Computed values

ωB97X-D3(BJ) run on ligand redistribution ZrF₄(g) + BCl₃(g) → ZrClF₃(g) + BCl₂F(g) finished: R_Zr–F (reacting bond in reactant 1) = 1.90 Å, Zr-F Mayer BO (reacting bond, reactant 1) = 0.92, q(Zr) (Hirshfeld, reactant 1) = 1.06 e, reacting B-Cl bond distance in reactant 2 = 1.74 Å, Mayer bond order (MBO) of the reactive B–Cl bond in the second reactant = 1.33, Hirshfeld atomic charge q(B) in the second reactant = 0.16 e